[DFT (LDA)] Rb2ZnCl4 (#139): hole conductivity effective mass (directional harmonic mean) = 0.911 mₑ
[optPBE-vdW] YInGaAlAs4 (#6): hole conductivity effective mass (directional harmonic mean) = 0.764 mₑ
[DFT-PBEsol] Au2AlGaS4 (I-4): hole conductivity effective mass (directional harmonic mean) = 0.194 mₑ
[DFT (LDA)] Rb2KTcO4 (#82) (remark: doubtful): hole conductivity effective mass (directional harmonic mean) = 5.372 mₑ
[r2SCAN+SOC] Ag2PbSnCl6 (#146) (remark: doubtful): hole conductivity effective mass (directional harmonic mean) = 1.736 mₑ
[r2SCAN+SOC] TiSi5C6 (P3m1): hole conductivity effective mass (directional harmonic mean) = 0.751 mₑ
[DFT (LDA)] Rb3SbSe4 (I-43m): hole conductivity effective mass (directional harmonic mean) = 1.432 mₑ
[N12] InPO4 (#82) (remark: doubtful): hole conductivity effective mass (directional harmonic mean) = 5.912 mₑ
[GAM] CsAlSi (#187): hole conductivity effective mass (directional harmonic mean) = 0.630 mₑ, Hill shear modulus = 20.84 GPa, VRH-averaged elastic modulus E = 50.99 GPa, second-order elastic constant C11 = 91.51 GPa, second-order elastic constant C12 = 26.44 GPa
[PBEsol+D3] CsBaCl3 (P4/mbm) (remark: doubtful): hole conductivity effective mass (directional harmonic mean) = 2.063 mₑ
[DFT (LDA)] LaScTa2O8 (#5) (remark: doubtful): hole conductivity effective mass (directional harmonic mean) = 2.433 mₑ
[DFT (r2SCAN)] BaAu2SnO2Se2 (C2): hole conductivity effective mass (directional harmonic mean) = 0.910 mₑ